Calculated properties

hydrogen outdiffusion at the ruthenium (10-10) surface, 0–2.15 Å → surface step for the most weakly bound of 10.1 H nm⁻² (7/cell), between the most stable sites of each, other adatoms on the surface, no tunneling
functional: rev-vdW-DF2 + harmonic transition-state theory
remark: not checked against measurements
log10 of the rate constant in s⁻¹ (200 °C): 11.1
log10 of the rate constant in s⁻¹ (300 °C): 11.4
log10 of the rate constant in s⁻¹ (400 °C): 11.7

cleavage of CNH* into CN* and H* on the Al/Cu-terminated (101) surface of θ-phase CuAl2
functional: harmonic transition-state theory on RPBE//rev-vdW-DF2
remark: a much lower path may exist
log10 of the forward rate constant in s⁻¹ (200 °C): 6.4
log10 of the forward rate constant in s⁻¹ (300 °C): 7.8
log10 of the forward rate constant in s⁻¹ (400 °C): 8.9
log10 of the backward rate constant in s⁻¹ (300 °C, per site at unit coverages): 3.3

α-quartz SiO2 [P3_221], Ge_Si–S_O pair, q = +1, S = 1/2, approximately C1 symmetry
functional: hybrid DFT (HSE06)
net spin on all the Ge atoms: 0.00 electrons
net spin on all the O atoms: 0.17 electrons
net spin on all the S atoms: 0.83 electrons
net spin on all the Si atoms: 0.00 electrons

an O vacancy in amorphous In-Ga oxide (In:Ga = 3:1), 180-atom sample no. 2
functional: HISS + transition-state theory with r²SCAN prefactors
remark: a learned potential made the glass; not checked against measurements
log10 of the defect's diffusivity in cm²/s (charge +2, at 100 °C): -26.7
log10 of the defect's diffusivity in cm²/s (charge +2, at 200 °C): -21.1
log10 of the defect's diffusivity in cm²/s (charge +2, at 300 °C): -17.4
log10 of the defect's diffusivity in cm²/s (charge +2, at 400 °C): -14.8

non-crystalline In–Ga–Zn oxide with [In]:[Ga]:[Zn] = 2:3:1, O atom (neighbours Ga at 1.84 Å (which has 4 O), Ga at 1.84 Å (5 O), In at 2.21 Å (6 O)), melt-quench model no. 2, without defects, 1 eV smearing, energy calibration from the experimental ZnO peak position
functional: r²SCAN with half a core hole
remark: not checked against measurements; a learned potential made the glass
peak cross-section of the O K-edge absorption (1st of 3 peaks): 1.12 Mb
peak cross-section of the O K-edge absorption (2nd of 3 peaks): 0.93 Mb
peak cross-section of the O K-edge absorption (3rd of 3 peaks): 0.91 Mb

Si-Si scission of Si(OH)3-SiH2BH3⁻ by OH⁻, aqueous phase, B:Si cluster model, explicit solvation by 3 further H2O, 1 mol dm⁻³ etchant, by an associative mechanism
functional: PBE0-D3(BJ)/SMD//B3LYP-D4
remark: this method missed its lab check; continuum solvation is poor at so high a charge
Gibbs energy of the reactant complex relative to the separated reactants (25 °C): -4.3 kJ/mol
Gibbs energy of the first transition state relative to the separated reactants (Si-O forms, 25 °C): 54.8 kJ/mol
Gibbs energy of the intermediate relative to the separated reactants (adduct, 25 °C): 44.4 kJ/mol
Gibbs energy of the second transition state relative to the separated reactants (Si-Si breaks and H transfer, 25 °C): 80.2 kJ/mol
Gibbs energy of the product complex relative to the separated reactants (25 °C): -100.9 kJ/mol

HCO_ad → CH_ad + O_ad on the (010) facet of ScSi terminated by both Sc and Si (axis lengths c < a < b)
functional: rev-vdW-DF2
remark: not checked against measurements
reaction energy (each species adsorbed separately): -0.88 eV

interstitial H in amorphous In-Ti oxide (In:Ti = 5:1), mean over samples, Fermi level at the conduction band minimum, against ½H2
functional: DD-PBE0
remark: a learned potential made the glass; the activation energy is too high, to judge by measurements on In-Ga-Zn oxides
lowest formation energy plus long-range migration barrier (charge +1): 0.54 eV

hydroxylated anatase TiO2(001), with 4.7 terminal OH per nm², reaction O-H* + (O)2Ti(OiPr)2* → (O)3Ti(OiPr)* + iPrOH (later ligand exchange; following O-H* + Ti(OiPr)4 → O-Ti(OiPr)3* + iPrOH and then O-H* + O-Ti(OiPr)3* → (O)2Ti(OiPr)2* + iPrOH; the grafted Ti is bonded to two O of the surface), 1.28 nm² cell
functional: RPBE//r²SCAN+rVV10
remark: r2SCAN+rVV10 missed its lab check on barriers; may be largely strain
activation barrier (largest rise from a minimum to a saddle): 0.81 eV
reverse barrier (largest rise from a minimum to a saddle): 0.12 eV

Bi at the Σ13 (320)[001] STGB in fcc Cu, 1 solute atom per 0.69 nm²
functional: DFT (r2SCAN)
remark: this method missed its lab check
segregation energy from a substitutional site in bulk Cu (negative if bound) (most stable site): -1.47 eV

monoclinic Ga2O3, N_O–Zn_Ga pair, charge +3, spin 1/2, on the Ga site with 4 O at a mean 1.84 Å and the O site with 3 Ga at a mean 1.91 Å, about Cs symmetry, nucleus: Zn with 3 O at 1.85 to 1.92 Å, part of the defect, 2.35 Å from the atom with the most spin
functional: hybrid DFT (HSE06)
quadrupole coupling eQVzz/h of ⁶⁷Zn: 57.8 MHz
field-gradient asymmetry η: 0.25
net spin on the atom (in its Voronoi cell): 0.020 electrons
net s spin on the atom (in its PAW sphere): -0.001 electrons
net p spin on the atom (in its PAW sphere): 0.006 electrons
net d spin on the atom (in its PAW sphere): 0.011 electrons

sapphire (Al2O3), Ru_i, charge -1, spin 1/2, about C1 symmetry, nucleus: O with 4 Al at 1.88 to 2.11 Å and 1 Ru at 2.52 Å, 2.52 Å from the atom with the most spin
functional: r²SCAN on HSE06 geometries
remark: this charge is never the stable one; in a test radical the isotropic part was over 25% off the all-electron value
isotropic ¹⁷O hyperfine coupling a: -33.7 MHz
axial ¹⁷O hyperfine coupling b (A∥ = a + 2b): -4.06 MHz